Simulation summary

Ir₂B₃ [#194] by GGA-PBEsol => bulk modulus 307 GPa
MoNi₂Ga [#123] by GGA-PBEsol => bulk modulus 217 GPa
Pt4PdNi5 [P4/mmm] by PET-OMat-S (machine-learned potential) => bulk modulus 204 GPa
Hf5Ti2N3 [R-3m] by PET-OMat-S (machine-learned potential) => bulk modulus 150 GPa
zinc telluride [#166] by LDA => bulk modulus 33 GPa; vs measured: ZnTe (cubic ZnS type, F-43m): bulk modulus 51 GPa (mean cation polyhedral modulus, equals crystal's by symmetry)
BaZrTi₂O₇ [#5] by MACE-MPA-0+D3(BJ) (machine-learned potential) => bulk modulus 94 GPa
Li₄Cl₂IBr [#82] by PET-OMAD-S+D3(BJ) (machine-learned potential) => bulk modulus 24 GPa
MoPt₃Si₂ [#123] by GGA-PBEsol => bulk modulus 239 GPa
W₅As₄ [#87] by PET-OMAD-S (machine-learned potential) => bulk modulus 176 GPa
Ni₆Ag₂Sn₄BiSb [#1] by PET-OMat-S (machine-learned potential) => bulk modulus 97 GPa
Ir₄SiGe [#31] by PET-OMat-S (machine-learned potential) => bulk modulus 255 GPa
Mn₂AlIn [#123] by GGA-PBEsol => bulk modulus 124 GPa